## Mn3CrGa2 in Amm2
MACE-MPA-0 (machine-learned potential) results
heat of formation: -0.12 eV/atom

## BaSr2CaS4 in Cmmm
DFT (LDA) results
remark: doubtful: it includes the strain energy of another functional's geometry
heat of formation: -2.27 eV/atom

## IrPd5 in P-6m2
DFT-HSE06 results
remark: doubtful: it includes the strain energy of another functional's geometry
heat of formation: 0.10 eV/atom

## gallium(III) oxide in Pbcn
SevenNet-l3i5 (machine-learned potential) results
heat of formation: -1.76 eV/atom
observed: Ga2O3 (C2/m): formation enthalpy = -259.9 kcal/mol (298 K)

## Mo3Ta2 in P4/mmm
r2SCAN+SOC results
remark: doubtful: it includes the strain energy of another functional's geometry
heat of formation: -0.18 eV/atom

## AlMnPt2 in P4/mmm
DFT (LDA) results
remark: not the ground state; doubtful: it includes the strain energy of another functional's geometry
heat of formation: -0.56 eV/atom

## AsC4PSe2Sn8 in Imm2
DFT-PBEsol results
heat of formation: 0.56 eV/atom

## AlAuSe2 in I-42d
DFT-PBEsol results
heat of formation: -0.44 eV/atom

## alpha-NiMoO4 in C2/m
BLYP results
remark: doubtful: it includes the strain energy of another functional's geometry
heat of formation: -1.68 eV/atom
observed: formation enthalpy = -1.816 eV/atom (298 K)

## Sc2S in P63/mmc
mBEEF results
remark: doubtful: it includes the strain energy of another functional's geometry
heat of formation: -1.24 eV/atom

## CaScSe2 in P4/mmm
DFT-r2SCAN results
heat of formation: -1.99 eV/atom

## Ni2Ti3Zr2 in C2/m
DFT-PBEsol results
heat of formation: -0.23 eV/atom

## BRh2Zn in Cmcm
DFT-r2SCAN results
heat of formation: -0.48 eV/atom

## Ca2TeCl2 in P-3m1
vdW-DF3-opt2 results
heat of formation: -2.24 eV/atom

## BiCuSr in R3m
DFT-PBEsol results
heat of formation: -0.47 eV/atom

## CdPbS4Sn2 in Pm
DFT (LDA) results
remark: doubtful: it includes the strain energy of another functional's geometry
heat of formation: -0.54 eV/atom